Formula, Symmetry, Case, Functional, Result
MnAu7, No. 139, -, GGA-PBEsol, density of states within about 0.4 eV of the Fermi level 0.412 states/eV per atom; highest zone-centre vibration of the computed cell 161.7 cm⁻¹; largest spin moment on one atom 4.213 μB
HfTa3Nb2Ru6, No. 99, -, HISS, density of states within about 0.4 eV of the Fermi level 0.403 states/eV per atom
Ta7Pt6, R-3m, "-1.5% uniaxial strain along [11-20], other dimensions held", r²SCAN, "density of states within about 0.4 eV of the Fermi level 0.640 states/eV per atom; energy relative to the unstrained cell 6.089 meV/atom; uniaxial stress, positive in tension -7.981 GPa"
InBi2S4, Pbam, -, OFR2, density of states within about 0.4 eV of the Fermi level 0.394 states/eV per atom
LaFe4Al8, No. 139, -1.5% biaxial strain parallel to (001), AM05, density of states within about 0.4 eV of the Fermi level 0.633 states/eV per atom; spin polarisation near the Fermi level -32.13 %; largest spin moment on one atom 1.475 μB
IrAlO4, I41md, +2% uniaxial strain along [110], r²SCAN, "density of states within about 0.4 eV of the Fermi level 0.311 states/eV per atom; energy relative to the unstrained cell 2.049 meV/atom; uniaxial stress, positive in tension 3.535 GPa"
C14 Laves phase TiCr2, -, "(0001) plane strained biaxially by -3%, remaining dimensions unchanged", GGA-PBEsol, "density of states within about 0.4 eV of the Fermi level 0.746 states/eV per atom; energy relative to the unstrained cell 38.66 meV/atom; mean in-plane stress, positive in tension -16.91 GPa"
Y2In3GaN6, No. 99, at p = 5 GPa, HLE17, density of states within about 0.4 eV of the Fermi level 0.207 states/eV per atom
BaCaZn2Sn2, No. 44, at p = 2 GPa, optPBE-vdW, density of states within about 0.4 eV of the Fermi level 0.312 states/eV per atom
V3Cr4, No. 148, at p = 5 GPa, GGA-PBEsol, density of states within about 0.4 eV of the Fermi level 0.824 states/eV per atom
Nb2Ru7Co3, No. 6, -, HSE, density of states within about 0.4 eV of the Fermi level 0.575 states/eV per atom
CoNi3Ge2, No. 156, -, GGA-PBEsol, density of states within about 0.4 eV of the Fermi level 0.688 states/eV per atom
CoCu3, No. 221, parallel spin alignment, r²SCAN, density of states within about 0.4 eV of the Fermi level 0.487 states/eV per atom; spin polarisation near the Fermi level -40.21 %; largest spin moment on one atom 1.775 μB
TaTiNbMo3, No. 8, -, r²SCAN, density of states within about 0.4 eV of the Fermi level 0.944 states/eV per atom; energy relative to the P2/m order -0.934 meV/atom
TiAlB4, No. 191, +1.5% biaxial strain parallel to (11-20), GGA-PBEsol, "density of states within about 0.4 eV of the Fermi level 0.209 states/eV per atom; energy relative to the unstrained cell 6.379 meV/atom; mean in-plane stress, positive in tension 7.979 GPa"
Hf2Zr2Se7Te, No. 8, at p = 3 GPa, r2SCAN+D3(BJ), density of states within about 0.4 eV of the Fermi level 0.134 states/eV per atom